Computed values

When orthorhombic WFeB (space group Pnma, No. 62) is calculated with DFT (r2SCAN), the net magnetic moment μ is 0.00 μB/atom.
We ran DFT (r2SCAN) on tetragonal Ba2PdO4 (space group I4/mmm, No. 139) (remark: the magnetic order is undecided) and found that its net magnetic moment μ is 0.02 μB/atom.
We ran DFT (r2SCAN) on hexagonal Sc10In3Sb3 (space group P-62m, No. 189) (remark: the magnetic order is undecided) and found that its net magnetic moment μ is 0.08 μB/atom.
We ran DFT (r2SCAN) on orthorhombic NiOs2Al3 (space group Cmmm, No. 65) and found that its net magnetic moment μ is 0.00 μB/atom.
When orthorhombic Dy2AsS (space group Pmmn, No. 59) is calculated with r2SCAN+rVV10 (remark: 4f moments left out), the net magnetic moment μ is 0.00 μB/atom.
We ran r2SCAN+rVV10 on tetragonal LiCuTe (space group P4/nmm, No. 129) and found that its net magnetic moment μ is 0.00 μB/atom.
When monoclinic BeAl2SiN4 (space group Pc, No. 7) is calculated with DFT (r2SCAN), the net magnetic moment μ is 0.00 μB/atom.
We ran DFT (r2SCAN) on orthorhombic ordered Hf0.5Zr0.5B2 (space group Pmmm, No. 47) and found that its net magnetic moment μ is 0.00 μB/atom.
When tetragonal Hf2Pt3 (space group I4/mmm, No. 139) is calculated with DFT (r2SCAN), the net magnetic moment μ is 0.00 μB/atom.
We ran DFT (r2SCAN) on hexagonal Sc2NS (space group P6_3/mmc, No. 194) and found that its net magnetic moment μ is 0.00 μB/atom.
We ran DFT (r2SCAN) on WMnP2 (space group P63/mmc) and found that its net magnetic moment μ is 0.00 μB/atom.
We ran r2SCAN+rVV10 on orthorhombic BaY2ZnO5 (space group Pnma, No. 62) and found that its net magnetic moment μ is 0.00 μB/atom.
We ran DFT (r2SCAN) on L12 titanium trialuminide (space group Pm-3m, No. 221) and found that its net magnetic moment μ is 0.00 μB/atom.
We ran DFT (r2SCAN) on rhombohedral Y2Zn17 (space group R-3m, No. 166) and found that its net magnetic moment μ is 0.00 μB/atom.
When Hf15OsGe16 (space group Cm) is calculated with DFT (PBEsol), the net magnetic moment μ is 0.00 μB/atom.
We ran r2SCAN+rVV10 on triclinic NaGeTe2 (space group P-1, No. 2) and found that its net magnetic moment μ is 0.00 μB/atom.
When orthorhombic PtGe4 (space group Ccce, No. 68) is calculated with DFT (r2SCAN), the net magnetic moment μ is 0.00 μB/atom.
When tetragonal SrRh4Zn8 (space group I4/mmm, No. 139) is calculated with DFT (r2SCAN), the net magnetic moment μ is 0.00 μB/atom.
When hexagonal LiBaSb (space group P6_3/mmc, No. 194) is calculated with r2SCAN+rVV10, the net magnetic moment μ is 0.00 μB/atom.
We ran DFT (r2SCAN) on cubic PdRh2Se4 (space group Fd-3m, No. 227) and found that its net magnetic moment μ is 0.00 μB/atom.
When orthorhombic Sr3Ni2Ga3 (space group Cmcm, No. 63) is calculated with DFT (r2SCAN), the net magnetic moment μ is 0.00 μB/atom.
When tetragonal ZrNiZn5 (space group P4/mmm, No. 123) is calculated with DFT (r2SCAN), the net magnetic moment μ is 0.00 μB/atom.
When tetragonal URu2Pt (space group P4/mmm, No. 123) is calculated with DFT (r2SCAN), the net magnetic moment μ is 0.00 μB/atom.
We ran DFT (r2SCAN) on orthorhombic LuCoAl (space group Amm2, No. 38) (remark: the magnetic order is undecided) and found that its net magnetic moment μ is 0.00 μB/atom.